We ran DFT-PBEsol on HfVGe2 (#123) (remark: not the ground state) and found that its elastic stiffness coefficient c12 is 160.4 GPa, its elastic stiffness coefficient c13 is 32.97 GPa, its elastic stiffness coefficient c33 is 285.5 GPa, its elastic stiffness coefficient c44 is 11.72 GPa, its maximum local spin moment is 0.566 μ_B and its free-carrier plasma energy averaged over all directions is 3.325 eV.
When CoTi3 (#123) is calculated with DFT-PBEsol, the elastic stiffness coefficient c12 is 113.0 GPa, the elastic stiffness coefficient c13 is 108.6 GPa, the elastic stiffness coefficient c33 is 190.4 GPa, the elastic stiffness coefficient c44 is 69.76 GPa, the maximum local spin moment is 0.306 μ_B and the Voigt-Reuss-Hill Poisson ratio ν_VRH is 0.327.